Calculated properties

At the r²SCAN level, Ti4La2O11 [No. 167] shows a cell volume per atom of 11 Å³ per atom.